DFT results

compound	space group	system	theory	N(E) within ~0.4 eV of E_F [states/eV per atom]
CuTi2	I4/mmm, #139	Au_{Cu}, 11.1% Au substitution	DFT (r2SCAN)	0.650
Co2ZrSi2	I4/mmm	neutral Co vacancy, 25-atom cell	DFT (r2SCAN)	0.501